First-principles data

1. Ga4BAs3Sb2 (Cm): HSEsol+SOC calculated E_g 0.82 eV
2. InGaAs2O8 (No. 2): optB86b-vdW calculated E_g 0.95 eV
3. NbCuNi6 (No. 65), under biaxial strain of -3% in the (001) plane, other dimensions fixed: MN15-L calculated E_g 0.00 eV
4. Be2SSe (P-4m2), at 8 GPa: HSE06 calculated E_g 3.18 eV
5. GaSc2Au (No. 225): HSE06 calculated E_g 0.00 eV
6. Zn3SSeTe (Imm2): sX-LDA calculated E_g 1.85 eV
7. Zn2SSe (No. 160), under biaxial strain of +2% in the (0001) plane, other dimensions fixed: DD-RSH-CAM calculated E_g 2.94 eV
8. In4AsPSb2 (No. 8): HSE06 calculated E_g 0.32 eV
9. α-cristobalite SiO2, +1% (100) biaxial strain: r²SCAN calculated E_g 6.29 eV [observed: unstrained SiO2 (hexagonal, P3121): band gap 8.9 eV (direct)]
10. ZnAg3 (Pmmm), on the lattice of MgAg3: LAK calculated E_g 0.00 eV
11. MgSiO3 (Ibam): HSE06 calculated E_g 6.15 eV [observed: MgSiO3 (enstatite, Pbca): band gap 8.8 eV (300 K, normal-incidence specular reflectance)]
12. LaPtAu2 (No. 139): mBEEF calculated E_g 0.00 eV
13. Sr4GeTe5 (No. 139), fixed Sr4SnTe5 cell: SCAN+rVV10 calculated E_g 1.24 eV
14. CaTlSeCl (No. 160): HISS calculated E_g 3.30 eV
15. Ca2GeO4 (Pbam): mBJ calculated E_g 5.04 eV
16. In2Se5S (No. 1), +1% uniaxial strain parallel to [001]: DD-r²SCANH calculated E_g 1.59 eV
17. AgCd2InS4 (No. 121): DD-r²SCANH calculated E_g 2.12 eV
18. Ta3Nb3As3Sb2P (C2): HSE06 calculated E_g 0.00 eV
19. P2S3 (No. 14): HISS calculated E_g 3.60 eV
20. Zr2MoPd (No. 123), fixed Ta2MoPd cell: PBEsol+SOC calculated E_g 0.00 eV
21. Zn2InGa3O8 (No. 166): r²SCAN+D3(BJ)-ATM calculated E_g 2.72 eV
22. TaS2 (No. 166), -2.4% uniaxial strain parallel to [1-100]: HSE06+D3(BJ) calculated E_g 0.00 eV
23. InGa2P3 (P3m1), -1.6% biaxial strain in the (0001) plane: HSE06 calculated E_g 1.95 eV
24. BiSBr (No. 11), +0.8% (100) biaxial strain: GW (G₀W₀@PBE) calculated E_g 2.22 eV [observed: unstrained BiSBr (Pnma): optical gap 1.96 eV (optical absorption)]